Simulation summary

Formula	Space group	Theory	Remark	E_form [eV per atom]
Sr2ZrNbO6	#123	WC	doubtful: it includes the strain energy of another functional's geometry	-3.25